DFT results

O5Si2Sr (Pnma); hybrid DFT (HSE06); computed Eg (direct) 6.74 eV
Sb2TeZn (R3m); hybrid DFT (HSE06); computed Eg (direct) 0.51 eV; mass per unit volume 5.54 g/cm^3
BiCsSn (C222_1); r²SCANh; computed Eg (direct) 1.84 eV; mass per unit volume 5.83 g/cm^3; energy above the lowest-energy combination of other phases -8 meV per atom
Li2S2Sr (Pnma); HSE06+D3; computed Eg (direct) 3.78 eV; mass per unit volume 3.08 g/cm^3; energy above the lowest-energy combination of other phases 49 meV per atom
Ag2AuPSe4 (Pmn2_1); DFT (r2SCAN); computed Eg (direct) 0.67 eV
AuPt2Sb4YZr2 (Cc); hybrid DFT (HSE06); computed Eg (direct) 1.03 eV; computed electronic band gap Eg with SOC included 0.78 eV
Br8PbTeTl4 (I-4); r²SCAN+rVV10; computed Eg (direct) 1.83 eV
CaCl2O2 (P-3m1); hybrid DFT (HSE06); computed Eg (direct) 3.52 eV
SnSiSe4 (I-42m); r²SCAN+rVV10; computed Eg (direct) 0.65 eV
CuMo2O7 (C2); DFT (r2SCAN); computed Eg (direct) 1.27 eV
CdGeO3 perovskite (Pnma); hybrid DFT (HSE06); computed Eg (direct) 2.94 eV
O8Pd3Sn (P2); hybrid DFT (HSE06); computed Eg (direct) 1.74 eV
MoBS3 (P-3m1); r²SCAN+rVV10; computed Eg (direct) 1.96 eV
Ga6O12Sr4Te (I-43m); hybrid DFT (HSE06); computed Eg (direct) 3.15 eV; computed electronic band gap Eg with SOC included 2.96 eV
CaCrF3LaO4 (Cc); hybrid DFT (HSE06); computed Eg (direct) 4.36 eV
Sc4Ga4Ti7GeNb4Sb4O48 (Cm); hybrid DFT (HSE06); computed Eg (direct) 3.99 eV